Calculations on In2GaF5 (space group C2/c) with r2SCAN+rVV10 shifted to the HSE06 gap yield a long-wavelength index of refraction of 1.98, an electronic dielectric constant of 3.93, an optical constant n at 589 nm of 2.12, a birefringence Δn at long wavelengths of 0.202, an optical birefringence at 589 nm of 0.308 and a ν_d of 8.8.

With r2SCAN+rVV10 shifted to the HSE06 gap, we obtain for the plutonium chloride PuCl4 (space group P2/c) a long-wavelength index of refraction of 1.91, an electronic dielectric constant of 3.66, an optical constant n at 589 nm of 2.03, a birefringence Δn at long wavelengths of 0.173, an optical birefringence at 589 nm of 0.244 and an absorption threshold for vertical transitions at α = 1 μm⁻¹ of 2.55 eV.